{"formula": "InGaZnO4 (amorphous, low density, 4.75 g/cm³)", "case": "Zn atom (bonded to 3 O at 1.81 to 2.01 Å), melt-quench model no. 8, without defects", "xc": "r2SCAN with semicore states", "remark": "such values missed their lab check; a learned potential made the glass; the sign means little, as η is near 1", "⁶⁷Zn quadrupole coupling constant (C_Q) [MHz]": -49.1}